First-principles data

When TaWRe2P4 (space group Fmm2) is calculated with DFT-r2SCAN, the density is 12.33 g/cm³, the mean distance to the nearest neighbour is 2.448 Å, the lattice constant a is 6.352 Å, the lattice constant b is 6.487 Å, the lattice constant c is 11.25 Å and the mean distance from the Re site to its 6 nearest neighbours is 2.451 Å.
When PbSc2SnO6 (space group R3) is calculated with DFT-PBEsol, the density is 6.575 g/cm³, the mean distance to the nearest neighbour is 2.095 Å, the lattice constant a is 5.527 Å, the lattice constant c is 14.66 Å and the mean distance from the Sc site to its 6 nearest neighbours is 2.132 Å.
We ran DFT-HSE06 on Mg4Te3S (space group Cm) and found that its density is 3.472 g/cm³, its mean distance to the nearest neighbour is 2.629 Å, its lattice constant a is 16.30 Å, its lattice constant b is 4.440 Å, its lattice constant c is 7.670 Å and its β of the conventional cell is 118.1 °.
We ran r2SCAN+D3(BJ) on ZrVBr6 (space group P-31m) and found that its density is 4.271 g/cm³, its mean distance to the nearest neighbour is 2.615 Å, its lattice constant a is 6.630 Å, its lattice constant c is 6.349 Å and its mean distance from the Zr site to its 6 nearest neighbours is 2.637 Å.
We ran DFT-HSE06 on Ba2SrIn2As3P (space group Cm) and found that its density is 5.253 g/cm³, its mean distance to the nearest neighbour is 2.839 Å, its lattice constant a is 16.64 Å, its lattice constant b is 4.329 Å, its lattice constant c is 7.859 Å and its β of the conventional cell is 108.8 °.
When HfV3N2 (space group Amm2) is calculated with DFT-r2SCAN, the density is 8.491 g/cm³, the mean distance to the nearest neighbour is 2.004 Å, the lattice constant a is 2.974 Å, the lattice constant b is 6.598 Å, the lattice constant c is 7.163 Å and the mean distance from the V site to its 3 nearest neighbours is 1.995 Å.
When LuClI2 (space group P2_1/m) is calculated with r2SCAN+D3(BJ), the density is 5.609 g/cm³, the mean distance to the nearest neighbour is 2.863 Å, the lattice constant a is 7.855 Å, the lattice constant b is 3.891 Å, the lattice constant c is 9.644 Å and the β of the conventional cell is 111.2 °.
We ran DFT-r2SCAN on CaAu2GeS4 (space group I222) and found that its density is 5.476 g/cm³, its mean distance to the nearest neighbour is 2.335 Å, its lattice constant a is 6.310 Å, its lattice constant b is 6.980 Å, its lattice constant c is 8.742 Å and its mean distance from the Au site to its 5 nearest neighbours is 2.877 Å.
When Sr3Ca3Co2CuAl3 (space group Cm) is calculated with DFT-r2SCAN, the density is 2.948 g/cm³, the mean distance to the nearest neighbour is 2.763 Å, the lattice constant a is 7.279 Å, the lattice constant b is 12.61 Å, the lattice constant c is 8.283 Å and the β of the conventional cell is 107.0 °.
When KRb2BP2 (space group I4/mmm) is calculated with DFT-PBEsol, the density is 2.259 g/cm³, the mean distance to the nearest neighbour is 2.606 Å, the lattice constant a is 5.251 Å, the lattice constant c is 15.08 Å and the mean distance from the Rb site to its 4 nearest neighbours is 3.296 Å.
When Ti2VC2Si (space group P-6m2) is calculated with DFT-r2SCAN, the density is 4.816 g/cm³, the mean distance to the nearest neighbour is 2.169 Å, the lattice constant a is 3.032 Å, the lattice constant c is 17.21 Å and the mean distance from the V site to its 3 nearest neighbours is 2.041 Å.
We ran DFT-r2SCAN on CaY2Cu (space group P4/mmm) and found that its density is 4.002 g/cm³, its mean distance to the nearest neighbour is 3.125 Å, its lattice constant a is 3.537 Å, its lattice constant c is 9.334 Å and its mean distance from the Ca site to its 12 nearest neighbours is 3.800 Å.
We ran DFT-r2SCAN on La3FeGe (space group P4mm) and found that its density is 6.614 g/cm³, its lattice constant a is 5.174 Å, its lattice constant c is 5.112 Å and its mean distance from the Ge site to its 12 nearest neighbours is 3.645 Å.
We ran DFT-r2SCAN on Hg3TeS2 (space group C2) and found that its density is 7.639 g/cm³, its mean distance to the nearest neighbour is 2.449 Å, its lattice constant a is 21.07 Å, its lattice constant b is 4.485 Å, its lattice constant c is 7.869 Å and its β of the conventional cell is 111.9 °.
When AlPt2Ga (space group I4/mmm) is calculated with DFT-r2SCAN, the density is 13.85 g/cm³, the mean distance to the nearest neighbour is 2.667 Å, the lattice constant a is 4.355 Å, the lattice constant c is 6.158 Å and the mean distance from the Al site to its 12 nearest neighbours is 2.804 Å.
We ran DFT-r2SCAN on ZrZnGa2 (space group P4/mmm) and found that its density is 7.441 g/cm³, its mean distance to the nearest neighbour is 2.850 Å, its lattice constant a is 4.067 Å, its lattice constant c is 3.994 Å and its mean distance from the Zr site to its 12 nearest neighbours is 2.859 Å.